Computed values

Q: What does rev-vdW-DF2 give for the Si<sub>2</sub>H<sub>6</sub>* → SiH<sub>3</sub>SiH<sub>2</sub>* + H* step on Si-terminated t-WSi<sub>2</sub>(112) at a CO precoverage of 9.6 nm⁻² (simulation cell of 1.24 nm² in the surface plane) (remark: this method missed its lab check on clean surfaces' barriers; the surface itself rearranges; the layer rearranges into a lower form than its reference; an adsorbed state may be short-lived; the layer has a lower arrangement that the search missed; counts from the reactant's rearranged layer; the search may have missed a lower arrangement of the layer; may include a further rebuilding of the surface; the layer is metastable; the top lies below the separated reactants or products)?
A: The activation barrier from the adsorbed reactant is 0.99 eV.

Task: estimate the rev-vdW-DF2 result for AlH(CH<sub>3</sub>)Cl* → Al(CH<sub>3</sub>)Cl* + H* on θ-CuAl<sub>2</sub>(101) (Al/Cu-terminated) (remark: this method missed its lab check).
Answer: activation barrier from the adsorbed reactant 0.22 eV and energy of the transition state relative to the gas-phase reactant -1.25 eV

Q: What does RPBE//rev-vdW-DF2 give for the reaction Al(dmap)I* → Al(dmap)* + I* on Al/Cu-terminated η2-CuAl(001) (axes b < c < a) (dmap: 1-dimethylamino-2-propoxide) (remark: the saddle has no imaginary mode on a rigid slab)?
A: The activation barrier from the adsorbed reactant is 0.28 eV.

Task: estimate the optB88-vdW//rev-vdW-DF2 result for the reaction CH3CH2CHC* → CH3CHCHC* + H* on Si-terminated hexagonal MoSi2(10-11) (remark: the same calculation in rev-vdW-DF2 missed its lab check).
Answer: activation barrier from the adsorbed reactant 1.34 eV

Q: What does optB88-vdW//rev-vdW-DF2 give for the reaction SiH3N(CH3)2* → N(CH3)2* + SiH3* on Si-terminated CoSi2(111) precovered with 3.4 (EtCp) per nm² (simulation cell of 1.49 nm² in the surface plane) (remark: the same calculation in rev-vdW-DF2 missed its lab check on clean surfaces' barriers; the layer has a lower arrangement that the search missed)?
A: The activation barrier from the adsorbed reactant is 1.42 eV and the energy of the transition state relative to the gas-phase reactant is 0.86 eV.

Task: estimate the rev-vdW-DF2 result for the reaction NH3* → NH2* + H* on Sc/Si-terminated ScSi(010) (axes c < a < b) (remark: this method missed its lab check).
Answer: activation barrier from the adsorbed reactant 1.08 eV and energy of the transition state relative to the gas-phase reactant 0.05 eV

Task: estimate the optB88-vdW//rev-vdW-DF2 result for the dissociation of adsorbed C<sub>2</sub>H<sub>4</sub> into adsorbed CH<sub>2</sub>CH and H on the Hf/N-terminated HfN(100) surface (remark: the same calculation in rev-vdW-DF2 missed its lab check).
Answer: activation barrier from the adsorbed reactant 0.98 eV and energy of the transition state relative to the gas-phase reactant -0.16 eV

Q: What does r²SCAN+rVV10//rev-vdW-DF2 give for the dissociation of adsorbed CH<sub>2</sub>N into adsorbed CH<sub>2</sub> and N on the Al/Ru-terminated RuAl(110) surface (remark: the same calculation in rev-vdW-DF2 missed its lab check; the slab's lower magnetic state isn't used)?
A: The activation barrier from the adsorbed reactant is 1.66 eV.